DFT results

The (110) surface of MgNiSnO4 (space group Imma) (ending in half a plane of Mg over NiSnO4, from the bulk band edges) was studied in r²SCAN+U, where its conduction band minimum below the vacuum level equals 3.42 eV.
Antisite calcium on the copper sublattice in CaCu$_{2}$O$_{4}$ (space group I4$_{1}$/a) was studied in r²SCAN with HSE06 band edges (remark: further charges may be stable), where its number of unpaired electrons in the 0 charge state equals 1 and its number of unpaired electrons in the -1 charge state equals 0.00.
Within DD-RSH-CAM, a tungsten vacancy in calcium magnesium tungstate (space group P2$_{1}$/c) (remark: further charges may be stable) is found to have an E(+2/+4) - E$_{VBM}$ of 1.82 eV, an E$_{CBM}$ - E(+2/+4) of 4.33 eV, an E(0/+2) - E$_{VBM}$ of 3.24 eV, an E$_{CBM}$ - E(0/+2) of 2.91 eV, an E(-2/0) - E$_{VBM}$ of 3.46 eV and an E$_{CBM}$ - E(-2/0) of 2.69 eV.
The (011) surface of La3BiO7 (space group Cmcm) (ending in O over 2 O) was studied in r²SCAN, where its energy of filled surface states above the top of the valence band equals 0.17 eV and its isotropic part of the surface stress tensor (positive for tension) equals 1.4 N/m.
Tellurium-site iodine in InSiTe$_{3}$ (space group P-31m) (Δμ at the growth limit of lowest defect ΔH$_{f}$) was studied in r²SCAN+rVV10 with HSE06 band edges (remark: further charges may be stable), where its energy of formation for net charge +1 with the electron chemical potential at the VBM equals 0.20 eV and its energy of formation for net charge 0 with the electron chemical potential at the VBM equals 1.14 eV.
A randomly substituted solid solution of Hg$_{x}$Zn$_{1-x}$Se (x = 0.886) (space group F-43m) was studied in r²SCAN+rVV10, where its V/N equals 28.1 Å³/atom.
A (100)-oriented surface of C$_{6}$H$_{8}$CdI$_{2}$N$_{4}$ (space group C2/c) (top layer H, then C) was studied in r²SCAN+rVV10, where its isotropic part of the surface stress tensor (positive for tension) equals 0.0 N/m.
Oxygen-site chlorine in CuO$_{6}$Y$_{3}$ (space group P-1) (lattice site 2i, frac. coords [0.15, 0.29, 0.39]) was studied in HSE06, where its E(0/+1) - E$_{VBM}$ equals 0.90 eV and its E$_{CBM}$ - E(0/+1) equals 1.36 eV.
Within r²SCAN, the (110) surface of Ba3Ti2O7 (space group Fmm2) (ending in half a plane of O over BaO, half a plane of O and Ti, from the bulk band edges) is found to have a conduction band minimum below the vacuum level of 2.70 eV.
Oxygen-site carbon in AgO$_{5}$PSn (space group C2/c) (at (0.18, 0.42, 0.9), Wyckoff 8f, μ$_{i}$ from equilibrium with the crystal's decomposition phases) was studied in r²SCAN with HSE06 band edges, where its energy of formation for net charge +2 with the electron chemical potential at the VBM equals 7.62 eV, its energy of formation for net charge +1 with the electron chemical potential at the VBM equals 7.45 eV, its energy of formation for net charge 0 with the electron chemical potential at the VBM equals 8.38 eV, its energy of formation for net charge -1 with the electron chemical potential at the VBM equals 10.40 eV and its energy of formation for net charge -2 with the electron chemical potential at the VBM equals 13.35 eV.
Within r²SCAN+rVV10, a (10-1)-oriented surface of Ba$_{4}$Br$_{2}$Si$_{3}$ (space group P2$_{1}$/c) (top layer Ba, then Ba and Br) is found to have a shift of the outer Ba atoms toward the vacuum, relative to the slab midplane of -0.21 Å.
Within HSE06, a gallium vacancy in CdGaPS (space group R3m) is found to have an E(+1/+3) - E$_{VBM}$ of 0.66 eV, an E$_{CBM}$ - E(+1/+3) of 1.46 eV, an E(-2/+1) - E$_{VBM}$ of 1.38 eV, an E$_{CBM}$ - E(-2/+1) of 0.75 eV, an E(-3/-2) - E$_{VBM}$ of 1.61 eV and an E$_{CBM}$ - E(-3/-2) of 0.52 eV.
Selenium-site oxygen in 2H-molybdenum diselenide (space group P6$_{3}$/mmc) (Δμ at the growth limit of lowest defect ΔH$_{f}$) was studied in r²SCAN+rVV10 with HSE06 band edges (remark: The perfect crystal gains by a distortion that a defect or a carrier set off in another calculation, so it is probably unstable at 0 K, and these numbers are for the undistorted form), where its formation energy with the Fermi level at midgap equals 0.65 eV.
A (011)-oriented surface of AgInS$_{3}$Ti (space group Cmcm) (top layer S, then S and In) was studied in r²SCAN, where its surface energy γ equals 0.31 J/m^2.
Within r²SCAN+U, the (001) surface of Ni3Fe4(PO4)6 (space group P-1) (ending in half a plane of O over FeO) is found to have a theoretical electronic band gap of the surface of 2.10 eV.
Within r²SCAN, a (010)-oriented surface of AgGaSSe (space group Cc) (top layer S, then Ga, from the bulk band edges) is found to have an E$_{vac}$ − E$_{VBM}$ of 5.86 eV.